Calculated properties

We ran GGA-PBEsol on a Ru atom occupying a Co lattice site (site 2 of 2) in cobalt nickel silicide Co3NiSi8 (space group No. 65) (substituted fraction x = 1/6) and found that its density of states within about 0.4 eV of the Fermi level is 0.286 states/eV per atom. When the niobium tungsten molybdenum sulfide NbW2MoS8 (space group No. 8) is calculated with r2SCAN+D3(BJ), the density of states within about 0.4 eV of the Fermi level is 0.213 states/eV per atom. When a neutral missing Ti atom in titanium molybdenum carbide TiMoC2 (space group No. 166) (28-atom host supercell) is calculated with GGA-PBE, the density of states within about 0.4 eV of the Fermi level is 0.330 states/eV per atom. We ran PBE+SOC on an Y atom occupying a Zr lattice site in a sheet of SeTeZr (8.33% Y substitution) and found that its density of states within about 0.4 eV of the Fermi level is 0.221 states/eV per atom. When a neutral Ge vacancy (site 3 of 3) in SnSi3CGe3 (space group R3m) (32-atom cell) is calculated with optB88-vdW, the density of states within about 0.4 eV of the Fermi level is 0.101 states/eV per atom. When TiSnS2Te2 (space group P3m1) is calculated with PBE+D3(BJ) (remark: doubtful), the density of states within about 0.4 eV of the Fermi level is 0.532 states/eV per atom. When NiAs-type CuSn is calculated with LDA, the density of states within about 0.4 eV of the Fermi level is 0.366 states/eV per atom. When a P atom occupying a N lattice site in WC-type NNb (1-in-27 doping, with -0.5% equibiaxial strain parallel to (0001)) is calculated with r²SCAN, the density of states within about 0.4 eV of the Fermi level is 0.102 states/eV per atom. We ran PBE+D3 on the Au-Cu-Sn compound AuCuSn2 (space group No. 156) and found that its density of states within about 0.4 eV of the Fermi level is 0.333 states/eV per atom. We ran GGA-PBE on InGa2As2Sb (space group P3m1) and found that its density of states within about 0.4 eV of the Fermi level is 0.036 states/eV per atom. We ran r²SCAN on the Ta-Nb-Ru-Cu compound Ta6NbRu5Cu2 (space group No. 6) and found that its density of states within about 0.4 eV of the Fermi level is 0.572 states/eV per atom. When a neutral missing Ge atom in CGeSi2 (space group No. 160) (28-atom host supercell) is calculated with r²SCAN, the density of states within about 0.4 eV of the Fermi level is 0.131 states/eV per atom. We ran r²SCAN on the nickel ruthenium silicide Ni3RuSi8 (space group No. 221) and found that its density of states within about 0.4 eV of the Fermi level is 0.202 states/eV per atom. We ran GGA-PBEsol on Ca3Cu2O4Cl2 (space group I4/mmm) (remark: doubtful) and found that its density of states within about 0.4 eV of the Fermi level is 0.151 states/eV per atom. We ran GGA-PBEsol on a Pb atom occupying a Mo lattice site in molybdenum cobalt silicide MoCoSi (space group No. 216) (substituted fraction x = 1/8) (remark: doubtful) and found that its density of states within about 0.4 eV of the Fermi level is 0.786 states/eV per atom. We ran r²SCAN on Br3PY2 (space group No. 123) (remark: doubtful) and found that its density of states within about 0.4 eV of the Fermi level is 0.217 states/eV per atom.